Computed values

Ga₂S₂Te (I4₁md), biaxial ε_∥ = +3.6%, (001) plane by HSE06@PBE → calculated electronic band gap 2.92 eV
TiSi₂O₆ (C2) by PBE → lowest zone-centre optic mode frequency (negative when imaginary) 71.94 cm⁻¹, direction-averaged optical dielectric constant 2.829